Calculations on strontium calcium silver oxide (SrCaAg2O4) [C2/c] with HSE06 yield a density of 5.825 g/cm3, an average nearest-neighbor distance ⟨d_NN⟩ of 2.147 angstrom, a lattice parameter a of 9.823 angstrom, a lattice parameter b of 9.431 angstrom, a unit-cell parameter c of 7.034 angstrom and an angle β between the conventional lattice vectors a and c of 134.5 deg.
Calculations on Li8SnSiO8 [Amm2] with HSE06 yield a density of 3.140 g/cm3, an average nearest-neighbor distance ⟨d_NN⟩ of 1.843 angstrom, a lattice parameter a of 6.112 angstrom, a lattice parameter b of 7.837 angstrom, a unit-cell parameter c of 7.293 angstrom and an average distance from the Si site to its 4 nearest neighbors of 1.652 angstrom.
Calculations on SSe6Sn4Te [P3m1] with r2SCAN+D3(BJ) yield a density of 5.766 g/cm3, an average nearest-neighbor distance ⟨d_NN⟩ of 2.715 angstrom, a lattice parameter a of 3.833 angstrom, a unit-cell parameter c of 25.08 angstrom and an average distance from the Sn site to its 6 nearest neighbors of 2.726 angstrom.
Calculations on CsRbCa2P2 [P4mm] with HSE06 yield a density of 2.927 g/cm3, an average nearest-neighbor distance ⟨d_NN⟩ of 3.121 angstrom, a lattice parameter a of 5.076 angstrom, a unit-cell parameter c of 7.939 angstrom and an average distance from the P site to its 4 nearest neighbors of 2.900 angstrom.
Calculations on ZrTiCo2 [P42/mmc] with r2SCAN yield a density of 7.146 g/cm3, an average nearest-neighbor distance ⟨d_NN⟩ of 2.648 angstrom, a lattice parameter a of 6.215 angstrom and a unit-cell parameter c of 6.183 angstrom.
Calculations on rubidium copper bismuth phosphide (Rb5CuBiP) [R3m] with HSE06 yield a density of 3.975 g/cm3, an average nearest-neighbor distance ⟨d_NN⟩ of 3.138 angstrom, a lattice parameter a of 6.119 angstrom, a unit-cell parameter c of 28.25 angstrom and a mean first-shell distance at the P site of 2.193 angstrom.
With r2SCAN, we obtain for barium scandium hafnium oxide (BaSc2HfO6) [P4/mmm] a density of 6.467 g/cm3, an average nearest-neighbor distance ⟨d_NN⟩ of 2.138 angstrom, a lattice parameter a of 3.975 angstrom, a unit-cell parameter c of 8.153 angstrom and an average distance from the Sc site to its 6 nearest neighbors of 2.027 angstrom.
Calculations on C6H12N2O4Sn [C2/c] with rVV10 yield a density of 2.060 g/cm3, an average nearest-neighbor distance ⟨d_NN⟩ of 1.212 angstrom, a lattice parameter a of 11.53 angstrom, a lattice parameter b of 8.024 angstrom, a unit-cell parameter c of 10.28 angstrom and an angle β between the conventional lattice vectors a and c of 91.67 deg.